Calculated properties

With RPBE//r2SCAN+rVV10, we obtain for the etch step (*Ge)(*GeH)2GeH + Cl2(g) → (*Ge)(*GeH)GeHCl + *GeHCl (Cl2 breaking the Ge-Ge chain bond) on H-terminated Ge(110) (one H per surface Ge atom) (simulation box with 1.36 nm² in-plane area) (remark: not checked against measurements) an E(product) − E(separated reactants) of -0.81 eV.

With HSE06 ΔSCF on r2SCAN+rVV10 geometries, we obtain for a Cl atom (bonded to Hf, and to Ti of the surface; one of 3 alike) of intact adsorbed HfCl4 on hydroxylated (001) face of anatase-phase TiO₂ bearing 4.7 terminal OH groups per square nanometer (surface coverage 0.78 nm⁻²) (remark: its lab check passed, but had no case like this; the real surface's full reconstruction is left out) a Cl 2p3/2 core ionization energy (relative to the vacuum level of the surface with no adsorbate, calibrated using one experimental peak) of 204.34 eV.

Calculations on a single Sn adatom at an A step (with a square microfacet) of Co(0001) with transition-state theory on r2SCAN+rVV10 with RPBE's prefactor (remark: this method missed its lab check on barriers) yield a hopping rate per path along the step edge, at its foot, at 25 °C of 7.5e+08 s⁻¹, a hopping rate per path along the step edge, at its foot, at 100 °C of 3.6e+09 s⁻¹, a hopping rate per path along the step edge, at its foot, at 250 °C of 2.1e+10 s⁻¹ and a hopping rate per path along the step edge, at its foot, at 400 °C of 5.6e+10 s⁻¹.

With optB88-vdW//rev-vdW-DF2, we obtain for the reaction N2H4* → 2 NH2* on Mo(110) precovered with 3.6 PF3 per nm² (1.12 nm² cell) (remark: the same calculation in rev-vdW-DF2 missed its lab check on clean surfaces' barriers) an activation barrier relative to the adsorbed reactant of 0.34 eV, an activation energy of the reverse reaction from the separately adsorbed products of 2.73 eV and a difference in gas-referenced transition-state energy between the covered and clean surfaces (covered − clean) of -0.55 eV.

Calculations on the Ti–Mg complex (TiHf–MgHf) in monoclinic hafnia (P2₁/c, monoclinic) (charge -1, spin 1/2, about C1 symmetry, nucleus: Hf with 7 O at 2.03 to 2.23 Å, 2.17 Å from the atom with the most spin) with HSE06 (remark: this charge is never the stable one; the isotropic part lacks core polarization) yield an isotropic hyperfine coupling constant of ¹⁷⁷Hf of -18.8 MHz and an axial part (A∥ − A_iso)/2 of the ¹⁷⁷Hf hyperfine tensor of -0.83 MHz.

Calculations on the band of the O-H stretch of weakly hydrogen-bonded OH bonded to Si (the lower in wavenumber of 2 such; 4 modes per cell) at the reacting site before the step O-H* + RuCpEt(CO)2 → O-Ru(C5H5)(CO)2* + C2H6 on α-cristobalite SiO₂(101) surface with 4.9 single silanol groups per nm² (computational cell 1.6 nm² in area) with r2SCAN+rVV10 (remark: such values missed their lab check in r2SCAN+rVV10; rough for a hydrogen-bonded group) yield an anharmonic frequency (Morse estimate) of 3498 cm-1.

With r2SCAN+rVV10, we obtain for a gain peak (mostly the antisymmetric C-H stretch of CH3 bonded to N) in the infrared difference spectrum (after less before, reacting groups only, field normal to the surface, 20 cm-1 line width) of the step Si-H* + Mo(NtBu)2(NMe2)2 → Si-Mo(NtBu)2(NMe2)* + HNMe2 on H/Si(100)-(2×1) at 1 ML coverage (one H on each dimerized Si) (computational cell 1.2 nm² in area) (remark: the product may have lower forms) a harmonic frequency of 3014 cm-1.

With dielectric-dependent range-separated hybrid r2SCAN, we obtain for a neighbouring Nb_Mo + O_Te defect pair in a free-standing 2H-MoTe₂ monolayer (remark: such values missed their lab check) a trap level Et − Ev (0/+1) of 0.00 eV, a trap depth Ec − Et (0/+1) of 1.91 eV, a (+1/0) charge transition level relative to the vacuum level of -5.40 eV, a trap level Et − Ev (−1/0) of 0.79 eV, a trap depth Ec − Et (−1/0) of 1.11 eV and a (0/-1) charge transition level relative to the vacuum level of -4.60 eV.

Calculations on an O atom (bonded to 3 Ga; 3.65 Å from the defect) at an O vacancy holding one H (charge -1; as H on metal; the missing O was bonded to 3 Ga; nearest metals Ga at 1.6 Å, Ga at 1.9 Å, Ga at 2.1 Å, Ga at 3.2 Å and Ga at 3.4 Å) in amorphous Ga2O3 with LAK on r2SCAN geometries (remark: such values missed their lab check; a learned potential made the glass; metals trap two of the electrons) yield a ¹⁷O C_Q of 5.35 MHz.

With RPBE, we obtain for Al replacing Si at the coincidence heterointerface of the tetragonal polymorph of WSi₂, (110) face, and the Ta-terminated (0001) face of WC-prototype TaN (areal solute density 1/0.71 nm⁻², commensurate 4:9 surface cells, θ = 0.2°, ε(TaN) = 3.1%, 2.3%) (remark: the same calculation in r2SCAN missed its lab check; an idealized interface, with no sites tried inside the TaN; the conductor would break within itself first) an effect of solute on work of separation, per solute atom, Rice-Wang (positive = cohesion-enhancing, negative = embrittling), WSi₂-side fracture surface carrying the solute of 0.06 eV.

Calculations on H_i near the o-HfO₂(100)/a-SiO₂ interface (1.9 Å into the amorphous SiO2 from interface 1, bonded to 1 O at charge +1, bonded to 1 Si at charge -1, Fermi level at the VBM of orthorhombic HfO2, against H2 molecules) with r²SCAN (remark: one site in one model; its depth differs with its charge; not checked against measurements) yield a formation energy, charge state -1 of 3.40 eV.

Calculations on an O atom (bonded to 1 In and 2 Ga; 2.64 Å from the defect) at an O vacancy holding one H (charge +1; as H on metal; the missing O was bonded to 1 In, 2 Ga and 1 Zn; nearest metals Ga at 1.8 Å, In at 2.0 Å, Ga at 2.6 Å, Zn at 3.1 Å and Ga at 3.2 Å) in a-InGaZnO (In:Ga:Zn = 3:2:1) with r²SCAN (remark: such values missed their lab check; a learned potential made the glass) yield a ¹⁷O C_Q of 3.91 MHz and a ηQ of 0.85.

Calculations on an O atom (bonded to 1 In and 2 Ga; 2.71 Å from the defect) at interstitial H (charge +1; as a hydroxyl; nearest metals Ga at 2.5 Å, In at 2.6 Å, Ga at 2.7 Å, In at 2.9 Å and Ga at 2.9 Å) in a-InGaZnO (In:Ga:Zn = 2:3:1) with HSE06 on r2SCAN geometries (remark: such values missed their lab check; a learned potential made the glass) yield a ¹⁷O C_Q of 5.45 MHz.

With PBEsol, we obtain for a single Co adatom on two layers of pseudomorphic Mo on Ta(110) (remark: not checked against measurements; the added element's arrangement is assumed) a lowest hopping diffusion barrier of 0.466 eV.

Calculations on a Li interstitial (Liᵢ) in Ta₄N₅ (I4/m, tetragonal) with r²SCAN (remark: not checked against measurements) yield a heat of solution of Li from bulk lithium of -1.17 eV.

Calculations on one Ar atom in amorphous phase of La₂Si₂O₇ with r2SCAN+rVV10 (remark: not checked against measurements; a learned potential made the glass; in some cells one of the path's saddles is unconfirmed, so the barrier may be too low, or what the saddle joins is unconfirmed, or the top is approximate, as no saddle converged) yield a gas permeation barrier, taken as the maximum insertion energy along the easiest path through the glass with respect to the free gas (median of 5 supercells) of 2.73 eV, a gas permeation activation barrier with zero-point vibrational energy (free gas to the highest point on the easiest path through the amorphous matrix, median for 5 cells) of 2.75 eV, an overall diffusion barrier along the optimal minimum-energy path (MEP) through the glass, referenced to the lowest-energy site (5-cell median) of 2.45 eV and a diffusion barrier including zero-point energy, from the lowest-energy site to the top of the easiest path through the glass (median over 5 cells) of 2.46 eV.

Calculations on the reaction Zn-O + NH3 → Zn-NH2 + H-O of one molecule with one Zn-O bond in amorphous phase of ZnSnO₃ (at a 1.91 Å scissile bond chosen as representative, where the attacked zinc has 4 O ligands and the leaving oxygen binds 2 Zn and 1 Sn at 103° and 117° to the bond) with PBE0-D3(BJ) on r2SCAN+rVV10 geometries (remark: the same calculation in r2SCAN+rVV10 missed its lab check on reaction energies; a learned potential made the glass; other bonds change too; the search is unsure in glasses with a metal; includes a lasting rearrangement of the glass) yield a reaction energy relative to the gas-phase molecule and the pristine glass (negative = exothermic) of 0.74 eV.

With r²SCAN, we obtain for nickel replacing platinum at the intrinsic stacking fault on the (111) plane in platinum (Fm3̄m, cubic) (remark: this method missed its lab check) a Δγ per 1% of sites (dilute random solution estimate) of -3.1 mJ/m².

With harmonic transition-state theory on rev-vdW-DF2, we obtain for the reaction Rh(cod)(Cp)* → Rh(cod)* + (Cp)* on Rh(100) (cod: 1,5-cyclooctadiene) (remark: this method missed its lab check on barriers; the path may rise further; only an estimate, as no saddle converged) a base-10 logarithm of the forward reaction rate constant in s⁻¹ at 200 °C of 5.1, a base-10 logarithm of the forward reaction rate constant in s⁻¹ at 300 °C of 6.3, a base-10 logarithm of the forward reaction rate constant in s⁻¹ at 400 °C of 7.1, a log10 of the backward rate constant in site⁻¹ s⁻¹ at 300 °C and unit coverages of -16.0 and a log10 of the reactive sticking probability at 300 °C of 0.0.

Calculations on a Zn atom (bonded to 5 O; 3.44 Å from the defect) at an O vacancy (charge +2; the missing O was bonded to 3 In; nearest metals In at 2.5 Å, In at 2.6 Å, In at 3.0 Å, Zn at 3.2 Å and Zn at 3.4 Å) in a-InGaZnO (In:Ga:Zn = 3:1:2) with r²SCAN (remark: not checked against measurements; a learned potential made the glass; without the cell's charged background, about 0.2 eV higher per unit of positive charge; with the core hole its sign may differ) yield an initial-state Zn 1s core-level shift (CLS) from the mean Zn binding energy in the defect-free film of -0.15 eV and a Zn 1s binding energy shift without final-state effects, relative to the same atom in the absence of the defect of -0.23 eV.

With r2SCAN+rVV10, we obtain for polar orthorhombic (Pca21) Hf₀.₅Zr₀.₅O₂ with Y on 12.5% of the cation sites and Mo on 6.25% of the cation sites (zero external stress, random alloy modelled by one Hf₁₃Zr₁₃Y₄Mo₂O₆₄ SQS) (remark: not checked against measurements) a ⟨ε∞⟩ of 4.98.

With r²SCAN, we obtain for a Ga DB (N_3 back-bonds) with added H near the HfO₂/GaN(0001) interface (depth 0.7 Å in the GaN, Ga-polar (0001) face against HfO₂, interface 1) (remark: one site in one model; a lower structure may be missing; a form with H as a separate proton is probably lower; not checked against measurements) a binding energy with respect to atomic H (positive = exothermic binding), q = 0 → 0 of 3.54 eV and a binding energy relative to an isolated H atom (positive if bound) with the Fermi level at the valence band maximum of GaN of 1.35 eV.

With detailed balance with unit sticking on r2SCAN+rVV10//rev-vdW-DF2, we obtain for Al(CH3)2Cp adsorbed on Al-terminated Ni2Al3(10-11) (remark: the same calculation in rev-vdW-DF2 missed its lab check on binding energies; an adsorbate's ring lies on the surface, and has nearly left its metal) a log10(k_des/s⁻¹) at 200 °C of -0.4, a log10(k_des/s⁻¹) at 300 °C of 3.2 and a log10(k_des/s⁻¹) at 400 °C of 5.7.

With rev-vdW-DF2, we obtain for the band of the Si-H stretch of SiH bonded to two Cl and Si (one mode per cell) at the reacting site after the step SiH2Cl2(g) → SiHCl2* + H* (at the two atoms of one dimer (bare Si and bare Si)) on clean Si0.5Ge0.5(001)-2×1 (2.5 nm² cell) (remark: not checked against measurements; the product may have lower forms) an infrared intensity per cell for polarization perpendicular to the surface of 0.8 km/mol.

With r2SCAN on HSE06 geometries, we obtain for the vacancy–Ga complex (VO–GaAl) in alpha-aluminum oxide (charge -1, spin 1/2, about C1 symmetry, nucleus: O with 3 Al at 1.82 to 1.91 Å and 1 Ga at 2.18 Å, 2.18 Å from the atom with the most spin) (remark: in a test radical the isotropic part was over 25% off the all-electron value) a ¹⁷O Fermi contact term of -43.9 MHz and an anisotropic ¹⁷O hyperfine coupling constant b (A∥ = a + 2b) of -3.76 MHz.

Calculations on the elementary step HCOOH* → COOH* + H* on Ru(101̄5) precovered with 1.8 cyclopentadienyl groups per nm² (slab area 1.69 × 10⁻¹⁴ cm² per cell) with r2SCAN+rVV10//rev-vdW-DF2 (remark: not checked against measurements) yield a surface reaction energy ΔE, each adsorbate in its own cell of -0.88 eV.

Calculations on the Zn–Ga complex (ZnSn–GaSn) in rutile tin dioxide (charge -2, spin 1/2, about Cs symmetry, nucleus: Ga with 6 O at 1.93 to 2.09 Å, part of the defect, 2.09 Å from the atom with the most spin) with HSE06 (remark: the isotropic part lacks core polarization) yield an A_iso(⁶⁹Ga) of -46.5 MHz and an anisotropic part (A∥ − a_iso)/2 of the ⁶⁹Ga hyperfine interaction of -0.37 MHz.

With HSE06 on r2SCAN geometries, we obtain for a Zn atom (bonded to 4 O; 3.01 Å from the defect) at interstitial H (charge -1; as a hydroxyl; nearest metals Zn at 2.3 Å, In at 2.6 Å, Ga at 2.8 Å, In at 2.9 Å and Zn at 3.0 Å) in a-InGaZnO (In:Ga:Zn = 5:1:3) (remark: such values missed their lab check; a learned potential made the glass; it may ionize in a larger cell; metals trap two of the electrons, and in HSE06 such forms are almost never as stable as charge +1) a C_Q (e²qQ/h) of ⁶⁷Zn of -21.1 MHz.

With TASK on r2SCAN+rVV10 geometries, we obtain for 2H-phase WS₂ (P63/mmc) with 4.17% Sn-for-W substitution (dopant concentration 7.7×10²⁰ cm⁻³) (layered bulk, periodic dopants (q = 0), undoped r2SCAN+rVV10 cell, w/o SOC) (remark: not checked against measurements; its carriers are neither clearly free nor bound; the valence band edge is ill-defined) a doping-induced shift of the lowest VBM-derived level of -0.569 eV, a lowest-sublevel spectral weight of the split valence band edge Ev of 10 %, a doping-induced shift of the second-lowest VBM-derived level of -0.039 eV and a spectral weight w of the second-lowest-lying state split from the VB edge of 80 %.

Calculations on gaseous CoCl2(NH3) (name: amminedichlorocobalt) with binary-encounter-Bethe (BEB) theory on Hartree-Fock orbitals with an ωB97M-V threshold (remark: not checked against measurements) yield a Maxwell-averaged electron ionisation rate coefficient ⟨σv⟩ at Te = 2 eV of 2.7e-16 m³/s and a Maxwell-averaged electron ionisation rate coefficient ⟨σv⟩ at Te = 3 eV of 2.4e-15 m³/s.

Calculations on a surface As atom (bonded to Ga, and to O and Ru of the adsorbate; 1.5 Å above the adsorbate-free surface's top heavy atom) beside intact adsorbed RuO4 on pristine In₀.₅Ga₀.₅As (110) facet (surface coverage 0.69 nm⁻²) with r2SCAN ΔSCF on r2SCAN+rVV10 geometries (remark: its lab check passed, but had no case like this; the alloy is an ordered stand-in; a bond of the surface opens; less sure, as electrons probably drifted into a level that the hole pulls down) yield an As 3d5/2 core-level shift with respect to the substrate line of 1.27 eV and an As 3d5/2 final-state shift vs. the substrate line of 0.21 eV.

Calculations on cyclo[CH₂CH₂CH₂CH₂CH₂CH₂] on C49-phase TiSi₂(021), Si-terminated, axes a < c < b with r2SCAN+rVV10//rev-vdW-DF2 (remark: the same calculation in rev-vdW-DF2 missed its lab check on binding energies) yield a Gibbs adsorption energy within the harmonic approximation at 200 °C and 10 Pa of 0.71 eV, a Gibbs adsorption energy within the harmonic approximation at 300 °C and 10 Pa of 0.93 eV and a Gibbs adsorption energy within the harmonic approximation at 400 °C and 10 Pa of 1.15 eV.